First-principles data

Within r²SCAN, NaAgF3 (space group P21/c) is found to have an electric field gradient (EFG) Vzz at sodium nuclei of 0.80 ×10²¹ V/m², an EFG asymmetry (Na) of 0.85, a magnitude of CQ(Na) of 2.02 MHz and a Na NQR frequency ν_NQR (highest line) of 1.12 MHz.

rhombohedral Al8Hf3Y (space group R3m, No. 160) was studied in r²SCAN, where its electric field gradient (EFG) Vzz at yttrium nuclei equals -0.84 ×10²¹ V/m² and its EFG asymmetry (Y) equals 0.00.